{"formula": "(201)-oriented L13 CuPt3 surface", "xc": "r²SCAN", "surface energy per unit area [J/m2]": 1.73}